Calculated properties

| crystal | system | method | remark | result |
|---|---|---|---|---|
| Si32P4O74 model of phosphosilicate glass with one phosphorus atom per eight silicon atoms | reaction P=O + HCl → P(Cl)-OH of one molecule with one P=O bond, at a representative 1.45 Å P=O bond, attack at the P of the PO₄ unit with bonds of 1.45, 1.57, 1.57 and 1.58 Å, double-bond O linked to 1 P | r2SCAN+rVV10 | the glass is a bond-switching model | zero-point correction to the energy of the molecule beside the bond before it reacts (relative to the free gas and the empty glass) 0.06 eV; zero-point correction to the transition-state energy (relative to the free gas and the empty glass) 0.11 eV; zero-point correction to the reaction energy (from the free gas and the empty glass) 0.16 eV |
| LaAlO3 (amorphous) | reaction La-O + H2 → La-H + H-O of one molecule with one La-O bond, at one 2.22 Å bond selected for low product energy, attacked La coordinated by 6 O, leaving O by 3 La, La–O–La angles of 118° and 127° to the breaking bond | r2SCAN+rVV10 | a learned potential made the glass | zero-point correction to the energy of the molecule beside the bond before it reacts (relative to the free gas and the empty glass) 0.17 eV |
| Si30B8O72 model of borosilicate glass with four B for every 15 Si | reaction B-O + HCl → B-Cl + H-O of one molecule with one B-O bond, for one 1.37 Å B–O bond selected for low product energy, attacked B coordinated by 3 O, leaving O by 2 B, B–O–B angle 130° | r2SCAN+rVV10 | the glass is a bond-switching model | zero-point correction to the energy of the molecule beside the bond before it reacts (relative to the free gas and the empty glass) 0.03 eV; zero-point correction to the transition-state energy (relative to the free gas and the empty glass) -0.01 eV; zero-point correction to the reaction energy (from the free gas and the empty glass) 0.14 eV |
| Si46N32C26H28 model of a-SiCN:H at 21 at% H | reaction Si-H + HCl → Si-Cl + H2 of one molecule with one Si-H bond, Si–H 1.49 Å, one bond taken as typical, target Si bearing 1 H, 1 N and 2 C, outgoing H linked to 1 Si | r2SCAN+rVV10 | the glass is a bond-switching model; other bonds change too; this glass's gap and easiest reactions may be those of defects | zero-point correction to the energy of the molecule beside the bond before it reacts (relative to the free gas and the empty glass) 0.09 eV; zero-point correction to the transition-state energy (relative to the free gas and the empty glass) 0.06 eV; zero-point correction to the reaction energy (from the free gas and the empty glass, with the by-product removed to the gas) -0.10 eV |
| amorphous SnO2 | reaction Sn-O + NH3 → Sn-NH2 + H-O of one molecule with one Sn-O bond, at one 2.04 Å bond picked for a low product, with the attacked Sn bonded to 6 O, and the leaving O to 2 Sn at an angle of 141° to the bond | r2SCAN+rVV10 | a learned potential made the glass; other bonds change too | zero-point correction to the energy of the molecule beside the bond before it reacts (relative to the free gas and the empty glass) 0.14 eV; zero-point correction to the reaction energy (from the free gas and the empty glass) 0.15 eV |
| Si-rich hydrogenated amorphous silicon nitride (a-SiN:H, 13 at.% H, Si52N56H16 supercell) | reaction Si-N + HBr → Si-Br + H-N of one molecule with one Si-N bond, at one 1.74 Å bond picked for a low transition state and for a low product, with the attacked Si bonded to 2 N and 2 Si, and the leaving N to 1 H and 2 Si at angles of 113° and 138° to the bond | r2SCAN+rVV10 | the glass is a bond-switching model | zero-point correction to the energy of the molecule beside the bond before it reacts (relative to the free gas and the empty glass) 0.03 eV |
| SiBCN glass (H atomic fraction 8%, model stoichiometry Si28B24N54C8H10) | reaction Si-N + CH3OH → Si-OCH3 + H-N of one molecule with one Si-N bond, at one 1.77 Å bond picked for a low transition state, with the attacked Si bonded to 3 N and 1 C, and the leaving N to 1 H, 1 B and 1 Si at angles of 108° and 146° to the bond | r2SCAN+rVV10 | the glass is a bond-switching model; other bonds change too; this glass's gap and easiest reactions may be those of defects | zero-point correction to the energy of the molecule beside the bond before it reacts (relative to the free gas and the empty glass) 0.08 eV; zero-point correction to the transition-state energy (relative to the free gas and the empty glass) 0.07 eV; zero-point correction to the reaction energy (from the free gas and the empty glass) 0.14 eV |
| GeSe (amorphous) | reaction Ge-Ge + HCl → Ge-Cl + H-Ge of one molecule with one Ge-Ge bond, selected typical bond: 2.47 Å, target Ge coordination: 2 Se and 2 Ge, leaving Ge coordination: 2 Se and 2 Ge, angles to the bond at the leaving atom: 91°, 102°, 151° | r2SCAN+rVV10 | a learned potential made the glass | zero-point correction to the energy of the molecule beside the bond before it reacts (relative to the free gas and the empty glass) 0.03 eV; zero-point correction to the reaction energy (from the free gas and the empty glass) 0.03 eV |
| amorphous Zr2Al2O7 | reaction Al-O + H2 → Al-H + H-O of one molecule with one Al-O bond, at one 1.81 Å bond picked for a low product, with the attacked Al bonded to 5 O, and the leaving O to 2 Al and 1 Zr at angles of 104° and 136° to the bond | r2SCAN+rVV10 | a learned potential made the glass | zero-point correction to the energy of the molecule beside the bond before it reacts (relative to the free gas and the empty glass) 0.23 eV |
| HfSiO4 (amorphous) | reaction Hf-O + H2S → Hf-SH + H-O of one molecule with one Hf-O bond, single representative site, r(Hf–O) = 2.07 Å, 6 O on the attacked Hf, 1 Si + 2 Hf on the leaving O, angles to the bond 100°/141° | r2SCAN+rVV10 | a learned potential made the glass | zero-point correction to the energy of the molecule beside the bond before it reacts (relative to the free gas and the empty glass) 0.15 eV |
| amorphous sp²-bonded BN | reaction B-N + H2S → B-SH + H-N of one molecule with one B-N bond, at one 1.42 Å bond picked as typical, with the attacked B bonded to 3 N, and the leaving N to 3 B at angles of 102° and 115° to the bond | r2SCAN+rVV10 | the glass is a bond-switching model | zero-point correction to the energy of the molecule beside the bond before it reacts (relative to the free gas and the empty glass) 0.10 eV |
| ZrSiO4 (amorphous) | reaction Si-O + H2 → Si-H + H-O of one molecule with one Si-O bond, for one 1.61 Å Si–O bond chosen for a low-energy transition state, attacked Si bonded to 4 O, leaving O bonded to 1 Si and 1 Zr with a bond angle of 126° | r2SCAN+rVV10 | a learned potential made the glass | zero-point correction to the energy of the molecule beside the bond before it reacts (relative to the free gas and the empty glass) 0.09 eV |